* Co₃Ni₃Si₄ [Pmm2, No. 25], V_Ni⁰ defect (next to 2 Co, 3 Ni and 6 Si), 30-atom cell, from the pure elements: HSE06 (remark: doubtful: it includes the strain energy of another functional's geometry) E_f 1.59 eV
* Ca2Zn3In [Cm], (010) surface, 9.1 Å film: r2SCAN E_vac − EF 3.64 eV
* Zr₃Nb₂Ge₃ [P6₃/mcm, No. 193], Sn_Ge defect, 1 in 12: optB86b-vdW electronic DOS in a window of about ±0.4 eV centered on the Fermi energy 0.602 states/eV per atom
* ordered CuGa₀.₇₅Al₀.₂₅O₂ [P-3m1, No. 164], N_O defect (site 1 of 4), 12.5% N: LDA (remark: doubtful: the moment doesn't fit the electron count, so bands are partly filled on this k-mesh) total spin magnetic moment of the cell 0.577 μ_B, largest on-site spin moment 0.266 μ_B